First-principles data

| compound | space group | system | theory | ionization potential [eV] |
|---|---|---|---|---|
| ordered Sn0.25Ge0.75 | R3m, #160 | (11-20) surface plane, slab thickness 6.3 Å, H-passivated | DFT-PBEsol | 4.60 |